First-principles data

B sitting interstitially at the (131) twin boundary in TiSi2 (C54 structure), area per solute 0.73 nm², axis convention a < b < c | r2SCAN meta-GGA (remark: not checked against measurements) | segregation energy at the most stable site, relative to an interstitial site in bulk TiSi2 (negative = favourable): -0.32 eV
amorphous Al2O3 with 7.2 F atoms/nm², Si atom (bonded to 3 H and N; one of 3 alike) of intact adsorbed trisilylamine, surface coverage 0.90 nm⁻² | r2SCAN+rVV10 (remark: one small patch, and a learned potential made the glass; the surface is metastable, as it has a lower form) | length of the shortest silicon–hydrogen bond: 1.47 Å | maximum bond distance r_max(Si–H): 1.48 Å | Si–N bond length: 1.81 Å | height above the topmost non-hydrogen atom of the adsorbate-free surface: 0.7 Å
pristine ruthenium (0001) substrate, surface Ru atom (bonded to 9 Ru, and to Cl of the adsorbate; level with the adsorbate-free surface's top heavy atom; one of 4 alike) beside intact adsorbed TaCl5, surface coverage 0.99 nm⁻² | RPBE ΔSCF on r2SCAN+rVV10 geometries (remark: its lab check passed, but had no case like this) | Ru 3d5/2 BE (vs. E_F, one-point calibration to experiment): 279.67 eV | Ru 3d5/2 core-level shift with respect to the substrate line: -0.33 eV
anatase (O2Ti), diffusion of interstitial cobalt, path: the lowest for long-range travel, charge +3 | DFT (PBEsol) (remark: not checked against measurements) | activation energy for migration: 0.93 eV
hafnon (HfO4Si), hydrogen-vacancy pair (H_i–V_Si), charge -3, atom: Hf with 8 O at 2.01 to 2.59 Å, 2.7 Å from the defect | r2SCAN meta-GGA | net Bader charge on Hf in the ground state: 2.69 e | defect-induced change in the Bader charge on hafnium: -0.05 e
B2 AgLa, r2SCAN-relaxed structure | LAK (remark: the lattice has imaginary phonons at 295 K in one or more functionals) | ρ₀λ product (constant mean free path approximation): 11.8 ×10⁻¹⁶ Ω m²
Ca-substituted polar orthorhombic Hf0.5Zr0.5O2 with Ca on 6.25% of cation sites and 3.12% of the O sites vacant to compensate it, fully relaxed Hf15Zr15Ca2O62 supercell, one special quasi-random structure | DFT-LDA (remark: not checked against measurements) | arithmetic mean of the Voigt and Reuss bulk moduli: 221 GPa | arithmetic mean of the Voigt and Reuss shear moduli: 99 GPa
Pca2_1 HfO2 (001) slab in vacuum (6 cation layers), 1 N on O sites at the positive face and as many added H⁺ at the negative face per 26 Å² cell, polar c axis | r2SCAN+rVV10 (remark: not checked against measurements; sensitive to the arrangement of H) | vacuum level difference between the polar faces (positive minus negative): 0.54 eV
F⁻ production by DEA to gas-phase SiF3(SH) with SiF2(SH) as the neutral fragment | PBE0-D3(BJ)//ωB97X-D3(BJ) (remark: not checked against measurements) | thermochemical onset at 0 K: 3.36 eV
4H-CSi, substitutional fluorine on the carbon site (F_C), most stable geometry for each charge state | DD-r2SCAN (remark: not checked against measurements) | V_rel (q = 0): 6.3 Å3 | strain derivative of the formation energy in charge state 0 under tensile biaxial strain in the (001) plane: -41 meV/% | dE_f/dε for uniaxial stress ∥ [100] (ε > 0 in tension, q = 0, min. over orientations): -78 meV/% | highest slope of formation energy vs. tensile strain among defect orientations, uniaxial stress along [100], charge 0: 108 meV/%
fluorinated bixbyite Y2O3(111) slab with a bridging F surface density of 3.1 nm⁻², etch step *YF2 + HCl(g) → *YF2-Cl + H (on 1 O) (HCl splitting its H-Cl bond), periodic slab with a lateral area of 1.94 nm² | HSE06-D3(BJ)//r2SCAN+rVV10 (remark: not checked against measurements) | binding energy of the reactant to the surface (negative if bound): -0.46 eV | energy change on forming the product from the separated reactants: -1.85 eV
lone Pd atom on a substrate-free pristine 1H-MoSe2 single layer, adsorbed state, 81-atom supercell of the sheet | HSE06+rVV10 on r2SCAN+rVV10 geometries | E_HOMO − E_vac (atom side): -5.70 eV | bottom empty electronic level, measured from the vacuum level on the side where the atom sits: -3.78 eV
CH3C(O)CHCHCHC* → CH2C(O)CHCHCHC* + H* on Rh(211) | harmonic transition-state theory on RPBE//rev-vdW-DF2 | log10(k_1/s⁻¹), forward step, T = 200 °C: 1.9 | log10(k_1/s⁻¹), forward step, T = 300 °C: 3.8 | log10(k_1/s⁻¹), forward step, T = 400 °C: 5.1 | log10 of the reverse rate constant in s⁻¹ at 300 °C, per site at unit coverages: 6.1
gas-phase dissociative ionization e⁻ + AlMe(iPr) → Al(iPr)⁺ + CH3 + 2 e⁻ | PBE0-D3(BJ)//ωB97X-D3(BJ) (remark: not checked against measurements) | thermochemical onset at 0 K: 9.05 eV
gas-phase dissociation SbEt2 → SbEt + C2H5 | ωB97M-V//ωB97X-D3(BJ) (remark: not checked against measurements) | bond dissociation energy at 0 K: 2.13 eV
zinc-blende SiGe (F-43m), Ni on Si's site, an ordered alloy, net spin 1 μB at charge +1 and 2 μB at charge 0 | r2SCAN + one-dimensional multiphonon theory with HSE06 coupling (remark: the same atoms are lower as another defect; the spin is unsure; the carrier changes its orbital on the way; from an extrapolated curve; such values missed their lab check badly, and real capture can be far faster) | direct non-radiative multiphonon capture cross-section for holes at room temperature, defect initially in charge state 0: 5.8e-14 cm²
gaseous Co(HCOO)(CO)2 | ωB97X-D3(BJ) | dipole moment μ: 2.16 D
OsS⁺ formation from gas-phase OsS2 (e⁻ + OsS2 → OsS⁺ + S + 2e⁻) | CCSD(T)//ωB97X-D3(BJ) (remark: not checked against measurements; a large triples correction; a ground state's spin is unsure) | thermochemical onset at 0 K: 13.22 eV
polar orthorhombic (Pca21) ZrO2 with Sc on 6.25% of the cation sites and compensating vacancies on 1.56% of the O sites, (111) film at +1% biaxial strain, one quasi-random Zr30Sc2O63 cell, uniform polarization reversal through the tetragonal structure | HSE06 on r2SCAN+rVV10 geometries (remark: not checked against measurements) | energy barrier to polarisation reversal, ΔE_b: 29.6 meV per formula unit
the gas-phase reaction Ru(C2H5)Cp(CO)2 + Si(NH2)4 → Ru(NHSi(NH2)3)(C2H5)(CO)2 + CpH, second reactant: a molecular model of an amino group; surface modeled: silicon nitride | transition-state theory with Eckart tunneling on ωB97M-V//ωB97X-D3(BJ) (remark: not checked against measurements; another of the model's groups binds in the highest saddle, which may lie too low) | log10 k at 100 °C (high-pressure limit, k in cm³ molecule⁻¹ s⁻¹): -31.1 | log10 k at 200 °C (high-pressure limit, k in cm³ molecule⁻¹ s⁻¹): -28.0 | log10 k at 300 °C (high-pressure limit, k in cm³ molecule⁻¹ s⁻¹): -25.9 | log10 k at 400 °C (high-pressure limit, k in cm³ molecule⁻¹ s⁻¹): -24.5
CpH on Mo(110) | r2SCAN+rVV10//rev-vdW-DF2 (remark: the same calculation in rev-vdW-DF2 missed its lab check on binding energies) | harmonic Gibbs free energy of adsorption at 10 Pa and 200 °C: -1.50 eV | harmonic Gibbs free energy of adsorption at 10 Pa and 300 °C: -1.22 eV | harmonic Gibbs free energy of adsorption at 10 Pa and 400 °C: -0.94 eV
vacancy-compensated Sr-doped ZrO2 in the antipolar Pbca structure, 3.12% Sr on cation sites, 1.56% V_O on O sites, epitaxially strained to the (001) plane of the polar phase at -2% biaxial strain, in its own lowest-energy orientation, single Zr31SrO63 SQS | HSE06 on r2SCAN+rVV10 geometries (remark: not checked against measurements) | offset of the highest occupied level from that of the polar Pca2_1 film, aligned at the anions: -0.13 eV | conduction-band offset relative to the polar Pca21 film (anion-aligned): 0.07 eV
polar orthorhombic (Pca21) ZrO2 with Cd on 6.25% of the cation sites and compensating vacancies on 3.12% of the O sites, stress-free, one quasi-random Zr30Cd2O62 cell | HSE06 on r2SCAN+rVV10 geometries (remark: not checked against measurements) | theoretical band gap E_g (counting any defect levels): 4.59 eV
coincidence interface of Cu(111) with N-terminated TiN(111), 4:3 surface unit cells, twist angle 30°, in-plane strain in TiN of -2.4% and -2.4% | RPBE (remark: not checked against measurements; an idealized interface) | work of separation between the interfacial Cu layer and the rest of the Cu: 2.55 J/m^2